Simulation summary

thermal ALD of Ru on Ru(0001) from RuCp2, then N2H4, doses: 10 Pa for 2 s then 100 Pa for 10 s, with 5 s purges
functional: a mean-field microkinetic model on optB88-vdW//rev-vdW-DF2 (worse than guessing on published processes)
remark: this model missed its lab check; the model has no sink for the precursor's carbon, so any that stays limits growth; no growth of Ru, with solid C favoured; that may be false, as this functional puts deposition too far uphill
net Ru GPC at 200 °C: 0.00 atoms/nm²
net Ru GPC at 300 °C: 0.00 atoms/nm²